r2SCAN gives a random solid solution of Co2MnSi0.75Sn0.25 (space group Fm-3m, #225) an alloy formation energy relative to the end members of 24.9 meV/atom, an interaction parameter of mixing Ω_mix of 0.532 eV per shared site, a net magnetic spin moment μ_spin of 1.25 Bohr magnetons per atom, a density of 8.11 g/cm³ and a unit-cell volume increase over the Vegard value of 0.2 %.
r2SCAN gives a random solid solution of Lu2Ti1.8Sn0.2O7 (space group Fd-3m, #227) (remark: The cell didn't keep the structure that is given, since the atoms of one kind of site moved 0.20 Å together, so its values are those of a distorted form) an alloy formation energy relative to the end members of 0.9 meV/atom, an interaction parameter of mixing Ω_mix of 0.053 eV per shared site, a density of 7.48 g/cm³ and a unit-cell volume increase over the Vegard value of 0.7 %.
r2SCAN predicts that a random solid solution of Ti2Ga0.5Sn0.5C (space group P6_3/mmc, #194) has an alloy formation energy relative to the end members of -22.3 meV/atom, an interaction parameter of mixing Ω_mix of -0.358 eV per shared site, a density of 5.90 g/cm³ and a unit-cell volume increase over the Vegard value of -0.1 %.
r2SCAN predicts that a random solid solution of Ge0.5Ti0.5O2 (space group P4_2/mnm, #136) has an alloy formation energy relative to the end members of 24.8 meV/atom, an interaction parameter of mixing Ω_mix of 0.298 eV per shared site, a density of 5.17 g/cm³ and a unit-cell volume increase over the Vegard value of 0.3 %.
r2SCAN predicts that a random alloy of ZnGe0.893Si0.107As2 (space group I-42d) has an alloy formation energy relative to the end members of 0.4 meV/atom, an interaction parameter of mixing Ω_mix of 0.017 eV per shared site, a density of 5.24 g/cm³ and a unit-cell volume increase over the Vegard value of 0.0 %.
r2SCAN+rVV10 predicts that a random alloy of Cd0.932Ge0.068Se (space group P63mc) has an alloy formation energy relative to the end members of 15.0 meV/atom, an interaction parameter of mixing Ω_mix of 0.472 eV per shared site, a density of 5.50 g/cm³ and a unit-cell volume increase over the Vegard value of 0.2 %.
r2SCAN gives a random solid solution of (Al0.979Dy0.021)2O3 (space group R-3c, #167) an alloy formation energy relative to the end members of 19.0 meV/atom, an interaction parameter of mixing Ω_mix of 2.333 eV per shared site, a density of 4.15 g/cm³ and a unit-cell volume increase over the Vegard value of 0.0 %.
r2SCAN+rVV10 gives a random alloy of Bi1.722In0.278Se3 (space group R-3m) an alloy formation energy relative to the end members of 3.1 meV/atom, an interaction parameter of mixing Ω_mix of 0.064 eV per shared site, a density of 7.30 g/cm³ and a unit-cell volume increase over the Vegard value of 0.2 %.
r2SCAN gives a random solid solution of Cu2ZnSi0.375Ge0.625S4 (space group Pmn2_1, #31) an alloy formation energy relative to the end members of 0.8 meV/atom, an interaction parameter of mixing Ω_mix of 0.028 eV per shared site, a density of 4.27 g/cm³ and a unit-cell volume increase over the Vegard value of 0.0 %.
r2SCAN gives a random solid solution of Cu0.492Ag0.508 (space group Fm-3m, #225) an alloy formation energy relative to the end members of 115.2 meV/atom, an interaction parameter of mixing Ω_mix of 0.461 eV per shared site, a density of 9.84 g/cm³ and a unit-cell volume increase over the Vegard value of 2.2 %.
r2SCAN+rVV10 predicts that a random solid solution of MgSeS (S content 24.4%) (space group F-43m, #216) has an alloy formation energy relative to the end members of 4.0 meV/atom, an interaction parameter of mixing Ω_mix of 0.043 eV per shared site, a density of 3.03 g/cm³ and a unit-cell volume increase over the Vegard value of -0.1 %.
r2SCAN gives a random solid solution of Ni0.25Pd0.75Si (space group Pnma, #62) an alloy formation energy relative to the end members of 23.1 meV/atom, an interaction parameter of mixing Ω_mix of 0.247 eV per shared site, a density of 7.22 g/cm³ and a unit-cell volume increase over the Vegard value of 0.5 %.